Simulation summary

* clean (0001) surface of ruthenium, band of the antisymmetric C-H stretch of CH3 bonded to three Ru (4 modes per cell) at the reacting site before the step AlMe2* → AlMe* + Me* (earlier: AlMe3 monomer dissociates at its bond to Me), slab model with a cell area of 1.0 nm²: r2SCAN+rVV10 (remark: such values missed their lab check in r2SCAN+rVV10; one Me had left the Al atom beforehand, which the equation doesn't show; other bonds also changed, which the equation doesn't show) harmonic wavenumber of the band's lowest mode 2814 cm-1, harmonic wavenumber of the band's highest mode 2860 cm-1
* β-Si₃N₄(0001) with 6.0 NH₂/nm² and 6.0 NH/nm², band of the bend of CH bonded to two C and Hf (mixed with the C-C stretch of CH bonded to two C and Hf; the 2nd highest in wavenumber of 5 such; 3 modes per cell) at the reacting site after the step N-H* + Hf(MeCp)2Me(OMe) → N-Hf(MeCp)2(OMe)* + CH4, slab model with a cell area of 1.5 nm²: r2SCAN+rVV10 (remark: such values missed their lab check in r2SCAN+rVV10; the product may have lower forms) harmonic wavenumber of the band's lowest mode 1252 cm-1, harmonic wavenumber of the band's highest mode 1272 cm-1
* low-cristobalite SiO₂(101) (single-silanol coverage: 4.9 nm⁻²), band of the symmetric N-C stretch of CH3 bonded to N (2 modes per cell) at the reacting site after the step O-SiMe3* + ZrCp(NMe2)3 → O-Zr(C5H5)(NMe2)2* + SiMe3(NMe2) (earlier: SiMe3(NMe2) binds at O-H and loses NMe2 as HNMe2), slab model with a cell area of 1.6 nm²: r2SCAN+rVV10 (remark: such values missed their lab check in r2SCAN+rVV10; the product may have lower forms) harmonic wavenumber of the band's lowest mode 935 cm-1, harmonic wavenumber of the band's highest mode 952 cm-1
* Si(100)-(2×1), with one H on each dimer atom, band of the antisymmetric deformation of CH3 bonded to C (mixed with the C-O stretch of O bonded to C and Ir; 9 modes per cell) at the reacting site after the step Si-H* + Ir(acac)3 → Si-Ir(acac)2* + Hacac, 1.2 nm² cell: r2SCAN+rVV10 (remark: the product may have lower forms) harmonic wavenumber of the band's lowest mode 1427 cm-1, harmonic wavenumber of the band's highest mode 1483 cm-1